First-principles data

The reaction SiH2(NEt2)2 → C8H21N2Si* + H* (by C-H scission; SiH2(NEt2)2 = bis(diethylamino)silane) at a full inhibitor layer of butanethiol (bound by BuSH → C4H9S* + ½ H2; 5.7 per nm²) on clean (0001) surface of ruthenium (1.57 nm² cell) was studied in r2SCAN+rVV10 (remark: not checked against measurements; a higher saddle may lie on the way; an unconfirmed saddle; the inhibitors move aside, over an unknown barrier), where its ΔE‡ relative to the separated reactants equals 2.25 eV, its activation barrier from the adsorbed state equals 2.86 eV and its TS energy on the inhibited surface relative to that on the uninhibited surface, each at its best site equals 5.92 eV. Bis(N,N'-diisopropylacetamidinato)cobalt adsorbed on methylated amorphous SiO2 (a model of SiOCH), with 2.8 Si-CH3 and 1.4 OH per nm² (1.45 nm² cell) was studied in HSE06-D3(BJ)//r2SCAN+rVV10 (remark: not checked against measurements; one patch of a glass that a learned potential made; the slab may have a lower form), where its molecular E_ads, negative for exothermic adsorption equals -1.20 eV. The reaction [C4H9S]* + WF6 → F* + [C4H9S]WF5* at a full inhibitor layer of butanethiol (bound by BuSH → C4H9S* + ½ H2; 6.1 per nm²), less one molecule per cell, on clean (110) surface of tungsten (1.48 nm² cell, gas at 10 Pa) was studied in transition-state theory on r2SCAN+rVV10 (remark: not checked against measurements; from a constrained structure, not a true saddle; the product can fall back, so it assumes a further step that takes 1 s; the reference layer relaxed to a lower form; with estimated vibrations), where its log10(r_net / s⁻¹) per site at 250 °C, competing reactions neglected equals 0.3, its log10(r_net / s⁻¹) per site at 400 °C, competing reactions neglected equals 0.4 and its log10(r_net / s⁻¹) per site at 550 °C, competing reactions neglected equals -1.4. Within transition-state theory on rev-vdW-DF2//r2SCAN+rVV10, the reaction [C5H5N]* + Ru(tmm)(CO)3 → [C5H5N]Ru(tmm)(CO)2* + CO (Ru(tmm)(CO)3 = tricarbonyl(trimethylenemethane)ruthenium) at a full inhibitor layer of pyridine (bound by pyridine → C5H4N* + H*; 2.0 per nm²), less one molecule per cell, on amorphous MoO₃ slab with a surface OH density of 4.1 per nm², modeling the native oxide on molybdenum (1.46 nm² cell, gas at 10 Pa) (remark: not checked against measurements; a structure isn't fully relaxed; from a constrained structure, not a true saddle; one patch of a glass that a learned potential made; with estimated vibrations) is found to have a log10(k/s⁻¹) from the adsorbed state at 250 °C of -10.5. HfCl4 adsorbed on a full inhibitor layer of butylsilane (bound by SiH3(nBu) → SiC4H11* + ½ H2; 6.1 per nm²), less one molecule per cell, on clean (111) surface of copper (1.48 nm² cell) was studied in r2SCAN+rVV10 (remark: not checked against measurements), where its molecular E_ads, negative for exothermic adsorption equals -0.48 eV. Within optB88-vdW//r2SCAN+rVV10, H2 adsorbed on β-Si3N4(0001) with 6.0 OH and 6.0 NH per nm², carrying the product of O-H* + Ru(cymene)(chd) → O-Ru(cymene)(chd·H)* (1.50 nm² cell) (remark: not checked against measurements; the slab has a lower form) is found to have a molecular E_ads, negative for exothermic adsorption of -0.13 eV. The reaction [C4H9S]* + HfCl4 → Cl* + [C4H9S]HfCl3 at a full inhibitor layer of butanethiol (bound by BuSH + OH* → C4H9S* + H2O; 5.8 per nm²), less one molecule per cell, on (0001)-oriented hexagonal La₂O₃ with a hydroxyl-terminated surface carrying 10.0 OH sites per nm² (1.20 nm² cell) was studied in ωB97M-V//r2SCAN+rVV10 (remark: not checked against measurements; other bonds change too; the slab has a lower form; the surface has many forms, and lower ones may exist), where its reaction energy including product desorption, relative to the separated reactants equals 0.61 eV. Within transition-state theory on optB88-vdW//r2SCAN+rVV10, MoCl5 adsorbed on a full inhibitor layer of (dimethylamino)trimethylsilane (bound by SiMe3(NMe2) → SiC5H14N* + ½ H2; 1.9 per nm²) on clean (111) surface of iridium (1.59 nm² cell) (remark: not checked against measurements; it binds more strongly between the inhibitors; the adsorbed precursor is ionized, so this holds only at about one per cell; with estimated vibrations) is found to have an Arrhenius activation energy of molecular desorption at 400 °C of 1.46 eV, a log10 of the molecular desorption rate constant in s⁻¹ at 250 °C of 2.7, a log10 of the molecular desorption rate constant in s⁻¹ at 400 °C of 5.9 and a log10 of the molecular desorption rate constant in s⁻¹ at 550 °C of 7.9. Mo(CO)6 adsorbed on a full inhibitor layer of ethanol (bound by EtOH → C2H5O* + ½ H2; 6.7 per nm²), less one molecule per cell, on clean TiN (100) facet (1.78 nm² cell) was studied in transition-state theory on r2SCAN+rVV10 (remark: not checked against measurements; with estimated vibrations), where its Arrhenius activation energy of molecular desorption at 250 °C equals 0.45 eV, its log10(A_des / s⁻¹) for molecular desorption at 250 °C equals 16.4, its log10 of the molecular desorption rate constant in s⁻¹ at 150 °C equals 11.0, its log10 of the molecular desorption rate constant in s⁻¹ at 250 °C equals 12.1 and its log10 of the molecular desorption rate constant in s⁻¹ at 350 °C equals 12.7. Within transition-state theory on r2SCAN+rVV10, the reaction O-H* + InMe3 → O-InMe2* + CH4 (InMe3 = trimethylindium) at a full inhibitor layer of aniline (bound by aniline + OH* → C6H6N* + H2O; 4.5 per nm²), less one molecule per cell, on amorphous Al₂O₃ with 7.2 OH per 100 Å² of surface (1.11 nm² cell, gas at 10 Pa) (remark: not checked against measurements; one patch of a glass that a learned potential made; the slab has a lower form; with estimated vibrations) is found to have an Arrhenius activation energy at 250 °C, relative to the adsorbed state of 1.34 eV, a log10 of the attempt frequency for reaction from the adsorbed state in s⁻¹ at 250 °C of 13.2, a log10(k/s⁻¹) from the adsorbed state at 250 °C of 0.2, a log10(k_rev/s⁻¹) at 250 °C of -3.9 and a log10 of the reactive sticking coefficient at 250 °C of -9.1. Within r2SCAN+rVV10, the reaction CoCp(CO)2 → Co(C5H5)(CO)* + CO* (CoCp(CO)2 = dicarbonyl(cyclopentadienyl)cobalt) on clean (0001) surface of cobalt (0.84 nm² cell) is found to have a d_TS(Co–C) of the bond cleaved in the reaction of 2.41 angstrom, a lower limit on the imaginary-mode wavenumber at the TS of 87 1/cm and a zero-point energy correction to the transition-state energy relative to the separated reactants of -0.10 eV. The reaction O-H* + MoF6 → O-MoF5* + HF (with that O pulled off the surface) on hydroxylated monoclinic HfO2(-111), with 2.3 terminal OH and 2.3 bridging OH per nm² (1.31 nm² cell, gas at 10 Pa) was studied in transition-state theory on optB88-vdW//r2SCAN+rVV10 (remark: r2SCAN+rVV10 missed its lab check on sticking probabilities; a lower path may exist; with estimated vibrations), where its log10(k_rev/s⁻¹) at 250 °C equals 9.6 and its log10 of the reactive sticking coefficient at 250 °C equals 0.0. Within optB88-vdW//r2SCAN+rVV10, MoO2Cl2 adsorbed on a full inhibitor layer of acetic acid (bound by AcOH → C2H3O2* + ½ H2; 5.2 per nm²) on bare cubic TaN(100), distorted (1.54 nm² cell) (remark: not checked against measurements; the adsorbed precursor is ionized, so this holds only at about one per cell; the ideal slab's distortion is peculiar to this cell) is found to have a molecular E_ads, negative for exothermic adsorption of -1.03 eV. The reaction O-[C3H9Si]* + HfCl4 → O-HfCl3* + [C3H9Si]Cl at a full inhibitor layer of (dimethylamino)trimethylsilane (bound by SiMe3(NMe2) + H* → SiC3H9* + C2H7N; 3.3 per nm²), less one molecule per cell, on Si₀.₅Ge₀.₅(100) surface in which each Si–Ge dimer has OH on Si and H on Ge, with the OH alternating between the two sides of the row (1.22 nm² cell, gas at 10 Pa) was studied in transition-state theory on r2SCAN+rVV10 (remark: not checked against measurements; one random arrangement of the alloy; with estimated vibrations), where its log10(r_net / s⁻¹) per site at 150 °C, competing reactions neglected equals -15.3, its log10(r_net / s⁻¹) per site at 250 °C, competing reactions neglected equals -12.5 and its log10(r_net / s⁻¹) per site at 350 °C, competing reactions neglected equals -10.6. Within transition-state theory on optB88-vdW//r2SCAN+rVV10, the reaction O-H* + RuCp2 → O-Ru(C5H5)* + CpH (RuCp2 = bis(cyclopentadienyl)ruthenium) on hydroxylated (0001) surface of wurtzite ZnO with 5.6 bridging OH groups per nm² (1.08 nm² cell, gas at 10 Pa) (remark: r2SCAN+rVV10 missed its lab check on sticking probabilities; the polar slab has an unscreened field) is found to have a log10(r_net / s⁻¹) per site at 150 °C, competing reactions neglected of -10.8, a log10(r_net / s⁻¹) per site at 250 °C, competing reactions neglected of -8.8, a log10(r_net / s⁻¹) per site at 350 °C, competing reactions neglected of -7.5 and a log10(r_net / s⁻¹) per site at 450 °C, competing reactions neglected of -6.5. Within r2SCAN+rVV10, tetrakis(dimethylamido)hafnium adsorbed on bare TiC(100) (1.21 nm² cell) (remark: not checked against measurements) is found to have a molecular E_ads, negative for exothermic adsorption of -2.66 eV. Within transition-state theory on optB88-vdW//r2SCAN+rVV10, the reaction Mo(CO)6 → Mo(CO)5* + CO* on clean (111) face of CoSi₂ exposing a Si-Co-Si triple layer (1.10 nm² cell, gas at 10 Pa) (remark: r2SCAN+rVV10 missed its lab check on sticking probabilities; a higher saddle may lie on the way; a lower, reacted state exists; other bonds change too) is found to have a log10(k_rev/s⁻¹) at 250 °C of 3.1. Within rev-vdW-DF2//r2SCAN+rVV10, a full inhibitor layer of butylphosphonic acid (bound by BuPO3H2 + OH* → PC4H10O3* + H2O) on disordered RuO₂/Ru(0001) with 3.8 OH nm⁻², a stand-in for ruthenium's native oxide (1.57 nm² cell, 3.8 molecules per nm²) (remark: r2SCAN+rVV10 missed its lab check on layers' densities and losses; its electronic state is in doubt; one patch of a glass that a learned potential made; sensitive to the site) is found to have a mean per-molecule reaction energy (ΔE) of -1.01 eV. Within transition-state theory on optB88-vdW//r2SCAN+rVV10, the reaction MoF6 → MoF5* + F* on Ge(100)-(2×1), with one H on each dimer atom (1.28 nm² cell, gas at 10 Pa) (remark: r2SCAN+rVV10 missed its lab check on sticking probabilities; a structure isn't fully relaxed; an electron probably moves on adsorption; its electronic state is in doubt; the product can fall back, so it assumes a further step that takes 1 s; with estimated vibrations) is found to have a log10(r_net / s⁻¹) per site at 150 °C, competing reactions neglected of -22.8, a log10(r_net / s⁻¹) per site at 250 °C, competing reactions neglected of -20.8, a log10(r_net / s⁻¹) per site at 350 °C, competing reactions neglected of -19.4 and a log10(r_net / s⁻¹) per site at 450 °C, competing reactions neglected of -18.4. The reaction C11H19O2* + H2 → Hthd + H* at a full inhibitor layer of 2,2,6,6-tetramethyl-3,5-heptanedione (enol) (bound by Hthd → C11H19O2* + ½ H2; 1.3 per nm²) on clean (110) surface of molybdenum (1.54 nm² cell, gas at 10 Pa) was studied in transition-state theory on optB88-vdW//r2SCAN+rVV10 (remark: r2SCAN+rVV10 missed its lab check on layers' densities and losses; a bond of the adsorbed molecule is much longer than in the gas; a higher saddle may lie on the way), where its Arrhenius activation energy at 250 °C, relative to the adsorbed state equals 1.10 eV and its log10(k/s⁻¹) from the adsorbed state at 250 °C equals 1.7. Within transition-state theory on rev-vdW-DF2//r2SCAN+rVV10, the reaction Si-H* + MoO2(acac)2 → Si-MoO2(acac)* + Hacac (MoO2(acac)2 = bis(acetylacetonato)dioxomolybdenum) on H/Si(100)-(2×1) at one H per dimer atom (2.36 nm² cell, gas at 10 Pa) (remark: this method missed its lab check on sticking probabilities; with estimated vibrations) is found to have a log10(r_net / s⁻¹) per site at 150 °C, competing reactions neglected of -18.1, a log10(r_net / s⁻¹) per site at 250 °C, competing reactions neglected of -15.1, a log10(r_net / s⁻¹) per site at 350 °C, competing reactions neglected of -13.1 and a log10(r_net / s⁻¹) per site at 450 °C, competing reactions neglected of -11.6. Within transition-state theory on optB88-vdW//r2SCAN+rVV10, the reaction Ru(PhEt)* + H2 → Ru(H2)* + PhEt (with the co-reactant's H-H bond parted) on AlN(0001), with NH2 on three in four of the top Al atoms and NH3 on the rest, carrying the product of Ru(PhEt)(Et-chd) → Ru(PhEt)* + Et-chd (1.00 nm² cell, gas at 10 Pa) (remark: not checked against measurements; a higher saddle may lie on the way; a lower path may exist; includes a rearrangement of the surface; the polar slab has an unscreened field; the precursor's own reaction is doubtful) is found to have an Arrhenius activation energy at 250 °C, relative to the adsorbed state of 0.85 eV and a log10(k/s⁻¹) from the adsorbed state at 250 °C of 3.4. The reaction Ru(tmm)(CO)3 → Ru(tmm)(CO)2* + CO (Ru(tmm)(CO)3 = tricarbonyl(trimethylenemethane)ruthenium) at a full inhibitor layer of (dimethylamino)trimethylsilane (bound by SiMe3(NMe2) + H* → SiC3H9* + C2H7N; 2.8 per nm²) on w-CoO(0001) with a bridging OH density of 5.7 × 10¹⁴ cm⁻² (Co native oxide model) (1.40 nm² cell, gas at 10 Pa) was studied in transition-state theory on HSE06-D3(BJ)//r2SCAN+rVV10 (remark: not checked against measurements; from a constrained structure, not a true saddle; with estimated vibrations), where its log10(k/s⁻¹) from the adsorbed state at 250 °C equals -30.3.